At the LMBJ level, ZnAgPS2O2 (space group C2) shows a CBM effective mass of 0.83 m0.
According to DFT (r2SCAN), Au2Cu2RbK3Cl4Br8 (space group P-4m2) (remark: doubtful: two programs disagree under PBEsol) has a CBM effective mass of 0.22 m0.
At the DFT (LDA) level, a two-dimensional (2D) nanosheet of Pt2Sn2SSe7 (space group Cm) (thickness 1 layer) shows a CBM effective mass of 0.47 m0.
According to r2SCAN+rVV10, Sn3O4 (space group P2_1/c) has a CBM effective mass of 0.53 m0.
At the HSE06+D3 level, InSbS (space group C2/m) shows a CBM effective mass of 0.21 m0.
According to HSE06+D3(BJ), a sheet of Ca2HgBr6 (space group C2/m) (2 layers) has a CBM effective mass of 0.54 m0.
At the DFT (PBEsol) level, In3AlSc2N6 (space group P31m) shows a CBM effective mass of 0.21 m0.
At the revTPSS level, BSe (space group Fmm2) (remark: doubtful) shows a CBM effective mass of 0.37 m0.
According to DFT (LDA), Ca5As4P4 (space group C2/m) has a CBM effective mass of 0.47 m0.
At the HSE06+D3(BJ) level, a two-dimensional (2D) nanosheet of Ga4In2Te5Se (space group Cm) (number of layers: 2) shows a CBM effective mass of 0.25 m0.
According to mBEEF, Sn2Sr3GeF18 (space group Immm) has a CBM effective mass of 0.72 m0.
At the rSCAN level, B5P2AsSb2 (space group P1) shows a CBM effective mass of 0.29 m0.